## N1 Ta1 V1 in Cm
r²SCAN results
average distance d_avg from V to the 3 nearest atoms: 2.050 Å

## Hf2 N2 V1 in C2/m
r²SCAN results
average distance d_avg from V to the 3 nearest atoms: 2.005 Å